## rhombohedral MgBaS$_2$O$_8$ [No. 148], (10-10) biaxial strain, ε = +1.2%
HSE12 results
calculated lowest direct bandgap: 8.668 eV

## tetragonal Zn$_2$IBr$_3$ [No. 115]
PBEsol results
volume per atom: 26 Å^3/atom